Simulation summary

| Crystal | Space group | Case | Functional | Mean electron mass [m_e] |
|---|---|---|---|---|
| rutile germanium(IV) oxide | - | -1.6% axial strain in the [100] direction | GLLB-SC | 0.26 |
| Sc2ZnO4 | Fd-3m | - | DFT (LDA) | 0.41 |